First-principles data

According to rev-vdW-DF2, the band of the bend of SiH bonded to Ge and two Si (2 modes per cell) at the reacting site after the step Si2H6(g) → Si2H5* + H* (at the two atoms of one dimer (bare Si and bare Ge)) on otherwise H-terminated Si(001)-2×1 (simulation cell of 2.4 nm²) (remark: not checked against measurements; the product may have lower forms) has an IIR per cell (E ⊥ surface) of 0.8 km/mol.